Simulation summary

Al3AsSb2 in P-4m2 / r2SCAN+rVV10 / hole effective mass (harmonic mean over directions) 0.220 m_e
Pt₆TaV in No. 65, under biaxial strain of +2.4% in the (001) plane / r2SCAN+D3(BJ) / net spin moment 0.16 μB/atom
Ag₁₀AuPt in No. 69 / HSE06 / atomic volume 17.4 Å³ per atom
Ag₂BeSnTe₄ in No. 121 / PET-OMat-S (machine-learned potential) / atomic volume 31.0 Å³ per atom
Al₂CoCu in No. 123 / LDA / atomic volume 11.7 Å³ per atom
CGe₃Si₂ in No. 156, under biaxial strain of +0.5% in the (10-10) plane / HISS / strain energy 0.699 meV per atom / average in-plane normal stress (+ tensile, − compressive) 1.244 GPa
Cu₂NiO₄Pb in No. 10 / PBEsol+SOC (remark: not the ground state) / electronic DOS in a window of about ±0.2 eV centered on the Fermi energy 0.159 states/eV per atom / largest local magnetic moment (spin contribution) 1.467 Bohr magnetons / maximum absolute site-resolved orbital moment m_orb 0.125 Bohr magnetons
MgCdZn2Te4 in P-4m2 / PBEsol / enthalpy of formation -0.48 eV/atom